Simulation summary

PBE gives a neutral Mg vacancy (V_Mg) (6-fold site) in Mg3Sb2 (No. 164) (45-atom cell, Mg-rich) (remark: doubtful: it includes the strain energy of another functional's geometry) an E_f of 1.43 eV.
r²SCAN predicts that V4Fe4Bi3Sb (No. 215) has an average electron effective mass of 0.64 m0.